r2SCAN+rVV10 run on amorphous InGaZnO4 with 6.9 OH per nm², inhibitor layer of aniline (bound by aniline + OH* → C6H6N* + H2O), 1.16 nm² cell, 0.9 molecules per nm² (remark: one patch of a glass that a learned potential made; sensitive to the site; the slab has a lower form) finished: fractional surface coverage by the molecules' van der Waals spheres = 0.32, largest opening diameter = 7.7 Å, average height of each molecule's highest atom above the surface = 2.1 Å
scalar-relativistic r2SCAN run on an isolated pair of neutral As and Rb atoms, lowest electronic state found, head-on collision, by centre-of-mass energy (remark: not checked against measurements) finished: distance of closest approach r_0 at E = 1 eV = 2.269 Å, distance of closest approach r_0 at E = 3 eV = 2.014 Å, distance of closest approach r_0 at E = 10 eV = 1.696 Å, distance of closest approach r_0 at E = 30 eV = 1.414 Å, distance of closest approach r_0 at E = 100 eV = 1.109 Å, distance of closest approach r_0 at E = 300 eV = 0.844 Å
ωB97M(2)//PBE0-D3(BJ) run on gas-phase reaction Zr(iPr)4 → Zr(iPr)3 + iPr (remark: not checked against measurements) finished: bond-breaking enthalpy at 298 K = 273.6 kJ mol⁻¹
r2SCAN on r2SCAN+rVV10 geometries run on dried amorphous SiO2, with strained, exposed Si and 1.4 free OH per nm², surface Si atom (bonded to 3 O, and to O of the adsorbate; 3.0 Å below the adsorbate-free surface's top heavy atom) beside reacted acetone (inserted into a surface Si-O bond), coverage 0.69 per nm² (remark: one small patch, and a learned potential made the glass; the surface is metastable, as it has a lower form; other products may be lower) finished: Q_Bader of Si (ground state) = 3.23 e, net Bader charge of the core-ionized silicon atom, core-hole charge included = 3.48 e